Computed values

compound	symmetry	case	functional	result
beta-quartz SiO₂	-	under uniaxial strain of +1% in the [0001] direction, other dimensions fixed	r²SCAN	average nearest-neighbor distance 1.613 Å; minimum first-shell distance around O 1.613 Å; first-shell O bond distance (max.) 1.613 Å
AlNbAs2I2	-	sheet	GGA-PBEsol	average nearest-neighbor distance 2.595 Å; thickness d from the bottommost to the topmost atom 3.311 Å; lattice parameter a 3.749 Å; unit-cell parameter b 6.800 Å; d_avg (I site to first-shell neighbours) 2.990 Å
Hf2ZrC3	Cmcm	-2.4% biaxial strain in the (001) plane, other dimensions held	GGA-PBE	average nearest-neighbor distance 2.275 Å; minimum first-shell distance around C 2.272 Å; first-shell C bond distance (max.) 2.336 Å
GaZn₂	I4/mmm	in the GaAl₂ lattice	GGA-PBEsol	average nearest-neighbor distance 2.785 Å; average of the 12 shortest interatomic distances from the Zn site 2.847 Å
MoSeTe	P-6m2	ε_biax = +1.5% in the (0001) plane, all other strains zero	PBE+D3(BJ)	average nearest-neighbor distance 2.632 Å; minimum first-shell distance around Se 2.561 Å; first-shell Se bond distance (max.) 2.561 Å
BiSb3Se6	-	sheet, +0.75% biaxial strain in its plane	GGA-PBEsol	average nearest-neighbor distance 2.809 Å; thickness d from the bottommost to the topmost atom 6.846 Å; minimum first-shell distance around Sb 2.723 Å; first-shell Sb bond distance (max.) 3.053 Å
Pb₃Ti₂SnO₉	P4mm	ε_biax = +1.5% in the (001) plane, all other strains zero	GGA-PBEsol	average nearest-neighbor distance 2.061 Å; minimum first-shell distance around Sn 1.993 Å; first-shell Sn bond distance (max.) 2.051 Å
Co₃Pd₃In₂Bi₂	Pmm2	ε_biax = +2% in the (010) plane, all other strains zero	GGA-PBEsol	average nearest-neighbor distance 2.547 Å; minimum first-shell distance around Co 2.426 Å; first-shell Co bond distance (max.) 2.957 Å
PbOS	P4/nmm	in the MoOS lattice	PBE+D3(BJ)	average nearest-neighbor distance 2.379 Å; average of the 4 shortest interatomic distances from the Pb site 2.241 Å
tetragonal SrTiO₃	-	under uniaxial strain of +3% in the [001] direction, other dimensions fixed	GGA-PBEsol	average nearest-neighbor distance 2.106 Å; minimum first-shell distance around O 1.955 Å; first-shell O bond distance (max.) 2.013 Å
WMo₃Te₈	Pmm2	under uniaxial strain of +2% in the [001] direction, other dimensions fixed	rev-vdW-DF2	average nearest-neighbor distance 2.736 Å; minimum first-shell distance around Te 2.735 Å; first-shell Te bond distance (max.) 2.750 Å
Rb₂O₆BrCl	Cm	in the Cs₂O₆BrCl lattice	GGA-PBEsol	average nearest-neighbor distance 1.891 Å; average of the 19 shortest interatomic distances from the Rb site 3.552 Å